DFT results

compound	case	method	minimum center–ligand bond length r(In–Cl) [angstrom]	center-to-ligand d_max(In–Cl) [angstrom]	minimum center–ligand bond length r(In–N) [angstrom]	center-to-ligand d_max(In–N) [angstrom]	angle subtended at In by two Cl atoms [°]	narrowest Cl–In–N angle [°]
gaseous InCl2(iPr-amd)⁻	doublet, anion of: dichloro(N,N'-diisopropylacetamidinato)indium	ωB97X-D3(BJ)	2.466	2.530	2.235	2.416	108	96